First-principles data

1. ZrIrAs (P4/nmm): DFT-LDA (remark: doubtful: it includes the strain energy of another functional's geometry) enthalpy of formation -0.44 eV/atom